At the PBEsol level, InGaNAs (No. 6) shows a density of states within about 0.4 eV of the Fermi energy of 0.109 states/eV per atom.